Formula	Space group	Theory	Result
Cr3Si-type Ti3Pt	-	r2SCAN	sizes of spin moments (with spin-orbit coupling, Ti) 0.39 μB; net spin moment (with spin-orbit coupling) 0.49 μB per formula unit
Cd3NpO6	R-3	r2SCAN	sizes of spin moments (with spin-orbit coupling, Np) 0.96 μB
Li2USe3	C2/m	r2SCAN	sizes of spin moments (with spin-orbit coupling, U) 1.88 μB; net spin moment (with spin-orbit coupling) 1.89 μB per formula unit
Li2Fe2NpO6	C2/m	r2SCAN+U	sizes of spin moments (with spin-orbit coupling, Fe) 3.41 μB; sizes of spin moments (with spin-orbit coupling, Np) 1.08 μB
Y2UN3	Immm	r2SCAN	sizes of spin moments (with spin-orbit coupling, U) 1.34 μB
PbCuF4	I4/mcm	r2SCAN+U	sizes of spin moments (with spin-orbit coupling, Cu) 0.78 μB
Fr4RhO5	I4	r2SCAN	sizes of spin moments (with spin-orbit coupling, Rh) 1.10 μB; sizes of spin moments (with spin-orbit coupling, O) 0.26 μB
Ta3Cr2Ru	P4/mmm	r2SCAN	sizes of spin moments (with spin-orbit coupling, Ta) 0.14 μB; sizes of spin moments (with spin-orbit coupling, Cr) 0.67 μB; net spin moment (with spin-orbit coupling) 0.78 μB per formula unit
AmMoO4	C2/c	r2SCAN+U	sizes of spin moments (with spin-orbit coupling, Am) 5.27 μB; sizes of spin moments (with spin-orbit coupling, Mo) 0.57 μB; net spin moment (with spin-orbit coupling) 6.84 μB per formula unit
Tl3YPu2Se6	C2/m	r2SCAN+rVV10	sizes of spin moments (with spin-orbit coupling, Pu) 4.63 μB
CrPt6In	P4/mmm	r2SCAN	sizes of spin moments (with spin-orbit coupling, Cr) 3.04 μB; net spin moment (with spin-orbit coupling) 2.75 μB per formula unit
CsNpWO6	Imma	r2SCAN	sizes of spin moments (with spin-orbit coupling, Np) 1.64 μB; net spin moment (with spin-orbit coupling) 1.88 μB per formula unit
SrIr	P63/mmc	r2SCAN+rVV10	sizes of spin moments (with spin-orbit coupling, Ir) 0.56 μB
Rb3Np3TiS8	R-3m	r2SCAN+rVV10	sizes of spin moments (with spin-orbit coupling, Np) 3.33 μB
Ti2PtZn2	I4/mmm	r2SCAN	sizes of spin moments (with spin-orbit coupling, Ti) 0.75 μB
RbCuCrTe2Se	P21/m	r2SCAN+rVV10	sizes of spin moments (with spin-orbit coupling, Cr) 2.94 μB; sizes of spin moments (with spin-orbit coupling, Te) 0.15 μB; net spin moment (with spin-orbit coupling) 2.48 μB per formula unit